r2SCAN+rVV10 on rev-vdW-DF2 geometries run on clean wurtzite ZnO(10-10) slab, ordered monolayer of the amine C18H39N (R-NH2 → RNH2*, R = octadecyl) (remark: not checked against measurements; a small difference, which magnifies errors) finished: differential reaction energy per molecule from 2.98 to 3.98 molecules/nm² (negative = favorable) = -2.7 eV, differential reaction energy per molecule from 3.98 to 4.47 molecules/nm² (negative = favorable) = -2.3 eV